Computed values

r2SCAN+rVV10 predicts that Cs5K3Cl8 (R-3m) has an n-type DOS effective mass of 0.44 m_e, a 300 K effective density of conduction-band states NC of 7.3e+18 cm^-3, an energy separation to the next conduction band of 0.31 eV, a hole effective mass of 2.2 m_e, an effective hole mass for density of states calculations of 14 m_e and a Nv at room temperature of 1.3e+21 cm^-3.

r2SCAN+rVV10 gives KBBr3 (P2_1/c, monoclinic) an n-type DOS effective mass of 1.4 m_e, a 300 K effective density of conduction-band states NC of 4.2e+19 cm^-3, an energy separation to the next conduction band of 0.00 eV, a hole effective mass of 4.0 m_e, an effective hole mass for density of states calculations of 7.7 m_e and a Nv at room temperature of 5.4e+20 cm^-3.

r2SCAN+U gives ZnFeGeO4 (P4_122, tetragonal) an n-type DOS effective mass of 0.30 m_e, a 300 K effective density of conduction-band states NC of 4e+18 cm^-3, a separation between the lowest conduction band and the next one of the same spin of 2.10 eV, an effective hole mass for density of states calculations of 23 m_e, a Nv at room temperature of 2.8e+21 cm^-3 and an energy separation to the next valence band of the same spin of 0.00 eV.

r²SCAN predicts that AgScF4 (P2_1/c, monoclinic) has an n-type DOS effective mass of 0.65 m_e, a 300 K effective density of conduction-band states NC of 1.3e+19 cm^-3, an energy separation to the next conduction band of 1.06 eV, a hole effective mass of 4.4 m_e, an effective hole mass for density of states calculations of 3.8 m_e and a Nv at room temperature of 1.9e+20 cm^-3.

r²SCAN gives β-Ca2(SO4)2·H2O an n-type DOS effective mass of 0.62 m_e, a 300 K effective density of conduction-band states NC of 1.2e+19 cm^-3, an energy separation to the next conduction band of 0.57 eV, an effective hole mass for density of states calculations of 24 m_e, a Nv at room temperature of 2.9e+21 cm^-3 and an energy separation between the two highest valence bands of 0.00 eV.

r2SCAN+rVV10 gives MgHgSe2 (Cm, monoclinic) an n-type DOS effective mass of 0.13 m_e, a 300 K effective density of conduction-band states NC of 1.2e+18 cm^-3, an energy separation to the next conduction band of 1.31 eV, a hole effective mass of 0.69 m_e, an effective hole mass for density of states calculations of 1.1 m_e and a Nv at room temperature of 3e+19 cm^-3.

r2SCAN+rVV10 gives AgCuGa2Te2Se2 (C2, monoclinic) an n-type DOS effective mass of 0.084 m_e, a 300 K effective density of conduction-band states NC of 6.1e+17 cm^-3, an energy separation to the next conduction band of 1.44 eV, a hole effective mass of 0.67 m_e, an effective hole mass for density of states calculations of 1.0 m_e and a Nv at room temperature of 2.7e+19 cm^-3.

r2SCAN+rVV10 gives La2Hf2O5Te2 (I4/mmm) an n-type DOS effective mass of 0.98 m_e, a 300 K effective density of conduction-band states NC of 2.4e+19 cm^-3, an energy separation to the next conduction band of 0.04 eV, a hole effective mass of 0.57 m_e, an effective hole mass for density of states calculations of 1.9 m_e and a Nv at room temperature of 6.5e+19 cm^-3.

r2SCAN+rVV10 predicts that Rb3As2Br6Cl3 (P-3m1) has an n-type DOS effective mass of 0.37 m_e, a 300 K effective density of conduction-band states NC of 5.6e+18 cm^-3, an energy separation to the next conduction band of 0.77 eV, a hole effective mass of 1.0 m_e, an effective hole mass for density of states calculations of 2.7 m_e and a Nv at room temperature of 1.1e+20 cm^-3.

r2SCAN+rVV10 gives C13H21Cl2Ir (P-1, triclinic) an n-type DOS effective mass of 3.3 m_e, a 300 K effective density of conduction-band states NC of 1.5e+20 cm^-3, an energy separation to the next conduction band of 0.27 eV, a hole effective mass of 31 m_e, an effective hole mass for density of states calculations of 16 m_e and a Nv at room temperature of 1.7e+21 cm^-3.

r²SCAN predicts that HfGe(BO3)2 (R-3) has an n-type DOS effective mass of 2.7 m_e, a 300 K effective density of conduction-band states NC of 1.1e+20 cm^-3, an energy separation to the next conduction band of 0.36 eV, a hole effective mass of 1.7 m_e, an effective hole mass for density of states calculations of 5.5 m_e and a Nv at room temperature of 3.2e+20 cm^-3.

r²SCAN predicts that K2Ca2WO6 (C2/m, monoclinic) has an n-type DOS effective mass of 2.7 m_e, a 300 K effective density of conduction-band states NC of 1.1e+20 cm^-3, an energy separation to the next conduction band of 0.17 eV, a hole effective mass of 4.3 m_e, an effective hole mass for density of states calculations of 5.3 m_e and a Nv at room temperature of 3e+20 cm^-3.

r2SCAN+rVV10 gives Cs6HBr2Cl3 (C2/m, monoclinic) an n-type DOS effective mass of 1.0 m_e, a 300 K effective density of conduction-band states NC of 2.5e+19 cm^-3, an energy separation to the next conduction band of 0.02 eV, a hole effective mass of 16 m_e, an effective hole mass for density of states calculations of 10 m_e and a Nv at room temperature of 7.9e+20 cm^-3.

r2SCAN+rVV10 gives Fr4AmO4 (C2/m, monoclinic) an n-type DOS effective mass of 4.2 m_e, a 300 K effective density of conduction-band states NC of 2.2e+20 cm^-3, a separation between the lowest conduction band and the next one of the same spin of 0.32 eV, an energy offset to the CBM of the other spin channel of 0.25 eV, a hole effective mass of 1.5 m_e and an effective hole mass for density of states calculations of 3.6 m_e.

r²SCAN predicts that BaCaSn (Pnma, orthorhombic) has an n-type DOS effective mass of 0.39 m_e, a 300 K effective density of conduction-band states NC of 6e+18 cm^-3, an energy separation to the next conduction band of 0.50 eV, a hole effective mass of 0.88 m_e, an effective hole mass for density of states calculations of 2.3 m_e and a Nv at room temperature of 8.6e+19 cm^-3.

r²SCAN predicts that Lu3TaO7 (Cmcm, orthorhombic) has an n-type DOS effective mass of 7.5 m_e, a 300 K effective density of conduction-band states NC of 5.2e+20 cm^-3, an energy separation to the next conduction band of 0.32 eV, a hole effective mass of 2.3 m_e, an effective hole mass for density of states calculations of 2.6 m_e and a Nv at room temperature of 1.1e+20 cm^-3.

r2SCAN+rVV10 gives K2LiUTe4 (P2/m, monoclinic) an n-type DOS effective mass of 4.9 m_e, a 300 K effective density of conduction-band states NC of 2.7e+20 cm^-3, a separation between the lowest conduction band and the next one of the same spin of 0.05 eV, a hole effective mass of 2.6 m_e, an effective hole mass for density of states calculations of 5.5 m_e and a Nv at room temperature of 3.3e+20 cm^-3.

r2SCAN+U predicts that RaFeF6 (C2/m, monoclinic) has an n-type DOS effective mass of 2.8 m_e, a 300 K effective density of conduction-band states NC of 1.2e+20 cm^-3, an energy offset to the CBM of the other spin channel of 1.86 eV, a hole effective mass of 2.5 m_e, an effective hole mass for density of states calculations of 2.9 m_e and a Nv at room temperature of 1.2e+20 cm^-3.

r2SCAN+U+rVV10 predicts that RbVBrCl4 (C2/m, monoclinic) has an n-type DOS effective mass of 11 m_e, a 300 K effective density of conduction-band states NC of 8.9e+20 cm^-3, a separation between the lowest conduction band and the next one of the same spin of 0.01 eV, an energy offset to the CBM of the other spin channel of 0.77 eV, a hole effective mass of 14 m_e and an effective hole mass for density of states calculations of 7.7 m_e.

r²SCAN gives orthorhombic Ba2SiO4 (Pnma, orthorhombic) an n-type DOS effective mass of 0.74 m_e, a 300 K effective density of conduction-band states NC of 1.6e+19 cm^-3, an energy separation to the next conduction band of 0.17 eV, a hole effective mass of 3.9 m_e, an effective hole mass for density of states calculations of 9.3 m_e and a Nv at room temperature of 7.2e+20 cm^-3.

r²SCAN predicts that K2Cd2Si2O7 (P-31m, trigonal) has an n-type DOS effective mass of 0.42 m_e, a 300 K effective density of conduction-band states NC of 6.8e+18 cm^-3, an energy separation to the next conduction band of 3.43 eV, a hole effective mass of 2.4 m_e, an effective hole mass for density of states calculations of 4.4 m_e and a Nv at room temperature of 2.3e+20 cm^-3.

r2SCAN+rVV10 gives Ba5Sb2AsO (Cmc21) an n-type DOS effective mass of 5.4 m_e, a 300 K effective density of conduction-band states NC of 3.2e+20 cm^-3, a separation between the lowest conduction band and the next one of the same spin of 0.00 eV, a hole effective mass of 1.3 m_e, an effective hole mass for density of states calculations of 2.4 m_e and a Nv at room temperature of 9.3e+19 cm^-3.

r2SCAN+rVV10 gives BiHg4Se2Cl5 (P2_1/c, monoclinic) an n-type DOS effective mass of 0.64 m_e, a 300 K effective density of conduction-band states NC of 1.3e+19 cm^-3, an energy separation to the next conduction band of 0.22 eV, a hole effective mass of 1.4 m_e, an effective hole mass for density of states calculations of 2.0 m_e and a Nv at room temperature of 7.3e+19 cm^-3.

r2SCAN+rVV10 gives K4Nd3TbSe8 (R-3m) an n-type DOS effective mass of 0.81 m_e, a 300 K effective density of conduction-band states NC of 1.8e+19 cm^-3, an energy separation to the next conduction band of 0.03 eV, a hole effective mass of 0.73 m_e, an effective hole mass for density of states calculations of 1.4 m_e and a Nv at room temperature of 4.1e+19 cm^-3.